Simulation summary

[r2SCAN] Zn2InGaO5 (space group P63/mmc, no. 194): optical dielectric constant calculated with r2SCAN = 4.08
[r2SCAN] BaNi2Al5 (space group Immm), (121) surface, no spin: WF = 3.57 eV
[r2SCAN] hexagonal NbSi2, isolated Cu solute atom: dissolution energy of copper = 0.88 eV, Cu solution enthalpy at saturation = 1.16 eV, V(cell with one Cu solute) − V(pristine cell) = 1.2 Å³
[r²SCAN+rVV10] Ca5VO6 (space group C2/m, no. 12): magnetization M = 0.00 μB per atom
[HSE06 with spin-orbit coupling where it matters, over all directions] La3NdGa4O12 (space group Pm, no. 6) (remark: without spin-orbit coupling): effective mass of electrons = 0.47 m₀
[HSE06] Bi7NbAs8S24 (space group P1): calculated energy band gap = 1.25 eV
[r2SCAN] LuBi3O6 (space group R-3): self-trapped hole (STH) level above E_v = 1.21 eV, hole self-trapping energy = 0.439 eV
[r2SCAN] SrCu16Fe7Sn8Se32 (space group I-42m, no. 121): volume per atom = 23.5 Å3/atom
[r2SCAN] ordered Sn0.25Ge0.75O2 (space group Immm, no. 71): self-trapped hole (STH) level above E_v = 1.23 eV, hole self-trapping energy = 0.21 eV, depth of the self-trapped hole level on O = 1.23 eV
[HSE06] Bi14MoO24 (space group P1): volume per atom = 17.5 Å3/atom
[r2SCAN] PbCu3O6 (space group Cmmm): shear modulus = 59 GPa, Young's modulus = 160 GPa
[r²SCAN+rVV10] InAlO3 (space group P63/mmc, no. 194): magnetization M = 0.00 μB per atom